{"formula": "Pt7Ag5", "sg": "C2/m, #12", "case": "(001) face, d_slab = 20.6 Å", "xc": "PBEsol", "surface energy [J/m2]": 1.53}
{"formula": "LaGdCd6", "sg": "P-6m2", "xc": "PBEsol", "density [g/cm³]": 8.435, "mean distance to the nearest neighbour [Å]": 3.096, "mean distance from Gd to its 12 nearest neighbours [Å]": 3.262, "mean distance from La to its 12 nearest neighbours [Å]": 3.284}
{"formula": "Ru2Co3", "sg": "C2/m, #12", "case": "(100) face, d_slab = 7.2 Å", "xc": "LDA", "remark": "doubtful: it includes the strain energy of another functional's geometry", "surface energy [J/m2]": 3.47}
{"formula": "orthorhombic lanthanum titanium trioxide", "xc": "r2SCAN", "remark": "doubtful: the cells may be in different spin or electronic states, so their differences needn't come from the stated change", "density of states within about 0.4 eV of the Fermi level [states/eV per atom]": 0.478}